[r2SCAN+rVV10] zinc adatom on tantalum (110): nearest Ta neighbor distance in the transition-state geometry of the most favorable hop = 2.63 Å, vertical distance above the clean surface's outermost atom at the saddle of the minimum-barrier hop = 2.13 Å, QTAIM (Bader) charge at the saddle point of the lowest-barrier hop = -0.17 e, absolute Hirshfeld spin moment of the adatom at the saddle point of the easiest hop = 0.00 μB
[rev-vdW-DF2] single N atom adsorbed on the bare Ta-terminated θ-TaN(0001) surface: nearest Ta neighbor distance in the transition-state geometry of the most favorable hop = 1.93 Å, vertical distance above the clean surface's outermost atom at the saddle of the minimum-barrier hop = 1.06 Å, QTAIM (Bader) charge at the saddle point of the lowest-barrier hop = -1.47 e, absolute Hirshfeld spin moment of the adatom at the saddle point of the easiest hop = 0.00 μB